Calculated properties

ZnPb3O4 [P4mm, no. 99] by MACE-MPA-0+D3(BJ) (machine-learned potential) → single-crystal elastic constant C44 9.38 GPa, ν (Hill average) 0.302
Pt3PdFe3 [R3, no. 146] by PET-OMat-S (machine-learned potential) → single-crystal elastic constant C44 48.33 GPa, ν (Hill average) 0.351, longitudinal wave speed c_L in a polycrystal 4.258 km s⁻¹, isotropic aggregate V_S 2.040 km s⁻¹, elastic-constant Debye temperature T_D 281.5 K
La2FeAlO6 [R-3, no. 148] by PET-OMat-S (machine-learned potential) → single-crystal elastic constant C44 87.60 GPa, ν (Hill average) 0.017, longitudinal wave speed c_L in a polycrystal 5.261 km s⁻¹, isotropic aggregate V_S 3.688 km s⁻¹, elastic-constant Debye temperature T_D 527.6 K
CrTiCN [R3m, no. 160] by PET-OMat-S (machine-learned potential) → single-crystal elastic constant C44 84.14 GPa, ν (Hill average) 0.291, longitudinal wave speed c_L in a polycrystal 8.014 km s⁻¹, isotropic aggregate V_S 4.351 km s⁻¹, elastic-constant Debye temperature T_D 684.6 K
MgPd6Au [P4/mmm] by EAM (force field) → single-crystal elastic constant C44 52.79 GPa
Fe2CoPt5Ni2 [P4mm, no. 99] by PET-OMat-S (machine-learned potential) → single-crystal elastic constant C44 105.3 GPa
Ga3PNSb [P3m1] by PET-OMAD-S (machine-learned potential) → single-crystal elastic constant C44 28.08 GPa, ν (Hill average) 0.352, longitudinal wave speed c_L in a polycrystal 4.518 km s⁻¹, isotropic aggregate V_S 2.161 km s⁻¹, elastic-constant Debye temperature T_D 269.2 K
Sc6YN7 [R-3m] by PET-OMAD-S (machine-learned potential) → single-crystal elastic constant C44 158.1 GPa, ν (Hill average) 0.183, longitudinal wave speed c_L in a polycrystal 9.306 km s⁻¹, isotropic aggregate V_S 5.798 km s⁻¹, elastic-constant Debye temperature T_D 840.9 K
PdCo2Pt3Ni2 [P4mm, no. 99] by MACE-MPA-0 (machine-learned potential) → single-crystal elastic constant C44 119.8 GPa
ZrWN2 [P-3m1, no. 164] by SevenNet-l3i5 (machine-learned potential) → single-crystal elastic constant C44 102.9 GPa, ν (Hill average) 0.350, longitudinal wave speed c_L in a polycrystal 6.539 km s⁻¹, isotropic aggregate V_S 3.139 km s⁻¹, elastic-constant Debye temperature T_D 466.4 K
La2BiFeO6 [P-6m2] by MACE-MPA-0 (machine-learned potential) → single-crystal elastic constant C44 50.45 GPa, ν (Hill average) 0.352, longitudinal wave speed c_L in a polycrystal 5.188 km s⁻¹, isotropic aggregate V_S 2.479 km s⁻¹, elastic-constant Debye temperature T_D 326.4 K
Y2TeO6 [R-3, no. 148] by MACE-MPA-0 (machine-learned potential) → single-crystal elastic constant C44 35.58 GPa, ν (Hill average) 0.013, longitudinal wave speed c_L in a polycrystal 3.858 km s⁻¹, isotropic aggregate V_S 2.710 km s⁻¹, elastic-constant Debye temperature T_D 336.2 K
Li2InPTe [P4/mmm, no. 123] by PET-OMat-S (machine-learned potential) → single-crystal elastic constant C44 14.20 GPa, ν (Hill average) 0.325, longitudinal wave speed c_L in a polycrystal 3.728 km s⁻¹, isotropic aggregate V_S 1.900 km s⁻¹, elastic-constant Debye temperature T_D 226.4 K
rock-salt TiN [Fm-3m] by r2SCAN+rVV10 → single-crystal elastic constant C44 182.2 GPa, ν (Hill average) 0.221, longitudinal wave speed c_L in a polycrystal 10.31 km s⁻¹, isotropic aggregate V_S 6.173 km s⁻¹, elastic-constant Debye temperature T_D 962.6 K; vs measured: C44 = 163 GPa (cubic), Poisson's ratio = 0.25, longitudinal speed of sound = 9.4 km/s (Brillouin scattering), transverse speed of sound = 5.72 km/s (Brillouin scattering), Debye temperature = 636 K (rock-salt (B1))
Ru4Ge3Si [R3] by GGA-PBEsol → single-crystal elastic constant C44 79.40 GPa, ν (Hill average) 0.302, longitudinal wave speed c_L in a polycrystal 5.808 km s⁻¹, isotropic aggregate V_S 3.095 km s⁻¹, elastic-constant Debye temperature T_D 429.2 K
NaSbTe2 [P3m1, no. 156] by GGA-PBEsol → single-crystal elastic constant C44 3.26 GPa